Calculated properties

With PBEsol, we obtain for YSc2In3N6 (C2/m) (+0.5% biaxial strain in the (010) plane) a strain energy per atom of 0.584 meV/atom and a mean in-plane stress (negative in compression) of 1.920 GPa.

With PBE+D3(BJ), we obtain for Nb2Mo2Se7Te (No. 6) a density of 6.978 g/cc, a mean nearest-neighbour distance of 2.571 angstrom, a length of lattice vector a of 5.844 angstrom, a lattice parameter b of 3.330 angstrom, a lattice constant c of 12.94 angstrom and a lattice angle β of the conventional cell of 90.09 deg.

Calculations on Ba3ZrTi2O9 (Pmm2) with optB88-vdW yield a calculated E_g of 2.2 eV.

With PBE, we obtain for Y4PO4Cl (No. 12) a ⟨d⟩ from the P site to its 4 NNs of 2.952 angstrom.

Calculations on Ge3Si5C4 (Pm) (at 15 GPa) with LDA yield a volume per atom of 12 Å³/atom.

Calculations on Bi2FeAlO6 (R-3) (+1% biaxial strain in the (0001) plane) with LDA+U yield a CBM effective mass of 0.75 m0.

With PBEsol, we obtain for GaAlNAs (Pmm2) (remark: doubtful) a DOS within ~0.2 eV of E_F of 0.161 states/eV per atom.

With PBE, we obtain for Mg2AgGe (F-43m) a calculated E_g of 0.0 eV.